DFT results

HSE run on Ca₄La₂AlInO₂ in I4/mmm, No. 139 (remark: doubtful: the cell and its end members may not have kept one structure) finished: mixing enthalpy with respect to P4/mmm Ca₂LaAlO and P4/mmm Ca₂LaInO = 1.077 meV per atom